Computed values

rock salt KI, cell and ions relaxed in r2SCAN+rVV10 by HISS => calculated E_gap 5.43 eV; vs experimental value: band gap 6.0 eV (rocksalt)